DFT results

1. polar orthorhombic (Pca21) ZrO2 with La on 6.25% of the cation sites and compensating vacancies on 1.56% of the O sites, stress-free, one quasi-random Zr30La2O63 cell, lowest unconstrained path found for polarization reversal in 32 formula units: r2SCAN (remark: not checked against measurements) switching barrier 29.1 meV per formula unit
2. c-HfO2 (111) slab in vacuum (Fm-3m, 4 cation layers), no adsorbates, symmetry imposed: HSE06 on r²SCAN+rVV10 geometries (remark: not checked against measurements) energy of the crystal that it was cut from relative to the bulk monoclinic (P21/c) phase 237.2 meV per cation
3. the reaction TiI4* + Si* → TiI3* + SiI* on Si-terminated TiSi(210) (axes b < c < a): r²SCAN+rVV10//rev-vdW-DF2 (remark: this method puts whole depositions too far uphill) reaction energy (each species adsorbed separately) 0.02 eV
4. amorphous mixed oxide of indium, gallium and zinc in the atomic proportions 1:3:2, Ga atom (neighbours O at 1.83, 1.83, 1.87 and 1.88 Å; nearest metal Zn at 3.00 Å; 3.16 Å from the defect) at an O vacancy holding two H (charge +1; as two H on metals; the missing O was bonded to 1 In, 1 Ga and 2 Zn; nearest metals Ga at 1.7 Å, Zn at 1.9 Å, Zn at 2.3 Å, In at 2.8 Å and Zn at 3.5 Å): HSE06 on r²SCAN geometries (remark: a learned potential made the glass; this method's Ga and In couplings were 30 to 70% too small in two measured radicals; the isotropic part lacks core polarization; this form is never the stable one in HSE06) isotropic ⁶⁹Ga hyperfine coupling -20.9 MHz, principal ⁶⁹Ga hyperfine value (smallest in size) -18.0 MHz, principal ⁶⁹Ga hyperfine value (middle in size) -22.3 MHz, principal ⁶⁹Ga hyperfine value (largest in size) -22.5 MHz